Simulation summary

With PBEsol, we obtain for Ti3MoIr2 (Cmmm) an average volume per atom of 14.7 Å³/atom. Calculations on a neutral As vacancy in Ga4PAs2Sb (Amm2) (32-atom cell, from the pure elements) with vdW-DF3-opt1 (remark: doubtful: it includes the strain energy of another functional's geometry) yield a ΔEf of 2.18 eV. Calculations on a thin (0001)-oriented layer of Sc6Sn2O (thickness t ≈ 10 Å (ordered-cell indices), Al substitution at the outermost Sc sites) with optB88-vdW yield a density of electronic states g(E) within roughly 0.2 eV on either side of the Fermi level of 0.764 states/eV per atom. Calculations on SrCaAg (I4mm) with N12-SX yield a density of electronic states g(E) within roughly 0.2 eV on either side of the Fermi level of 0.706 states/eV per atom and an average electron speed at the Fermi level of 5.595 10⁵ m/s. With PBEsol, we obtain for a neutral vacancy on the Ca sublattice in SrCaZn2Si2 (P-3m1, trigonal) (pure-element reservoirs, 24-atom supercell) a ΔEf of 3.43 eV. With r2SCAN, we obtain for C substituting for N (site 1 of 8) in TiMo3N4 (P3m1) (12.5% C) a lattice parameter a of 2.857 Å, a unit-cell edge length c of 22.50 Å, a ⟨dNN⟩ (dopant site, 6-fold coordination) of 2.175 Å and a change in average atomic volume of 0.482 %. With rev-vdW-DF2, we obtain for a thin (001)-oriented layer of TaSn (ca. 11 Å thick, outermost tin exchanged for lead) a density of electronic states g(E) within roughly 0.2 eV on either side of the Fermi level of 0.489 states/eV per atom. With HSEsol, we obtain for S substituting for Te (site 3 of 3) in Y8Sb3Te4 (C2/m) (1 in 8) a density of electronic states g(E) within roughly 0.4 eV on either side of the Fermi level of 0.366 states/eV per atom. Calculations on Ru substituting for Li in ferroelectric LiTaO3 (R3c) (1 in 8) with PBEsol (remark: doubtful) yield a total spin magnetic moment of the cell of 0.364 μB and a highest spin moment of any atom of 0.100 μB. With HSE06, we obtain for the (0001) surface of TaNb2Co9 (R-3m) (18.5 Å film) (remark: doubtful) a work function Φ of 4.90 eV. With r2SCAN+D3(BJ), we obtain for N substituting for O in La3AlO (Pm-3m) (1 in 8) a density of electronic states g(E) within roughly 0.4 eV on either side of the Fermi level of 0.584 states/eV per atom. Calculations on a neutral C interstitial in SrMoNiP2 (I-4m2) (25-atom cell, from the pure elements) with TM (remark: doubtful: it includes the strain energy of another functional's geometry) yield a ΔEf of 1.11 eV. With r2SCAN, we obtain for a (010)-oriented ordered Sn0.25Ge0.75 surface (Imm2, orthorhombic) (20.5 Å thick hydrogen-passivated film) a density of electronic states g(E) within roughly 0.2 eV on either side of the Fermi level of 0.024 states/eV per atom. Calculations on RbMnSe2 (I-4m2, tetragonal) with PBEsol yield a density of electronic states g(E) within roughly 0.4 eV on either side of the Fermi level of 0.460 states/eV per atom, a spin polarization P close to the Fermi level of 94.26 % and a highest spin moment of any atom of 3.651 μB. Calculations on a thin (010)-oriented layer of Ba3SnCl2 (thickness t ≈ 10 Å (ordered-cell indices), Pb substitution at the outermost Ba sites) with HSE06 (remark: doubtful: this k-mesh is coarse for a metal) yield a work function Φ of 4.22 eV. Calculations on a (001)-oriented HfVO4 surface (P21/c, monoclinic) (4.9 Å slab) with HSE06 yield a theoretical energy gap of 2.90 eV.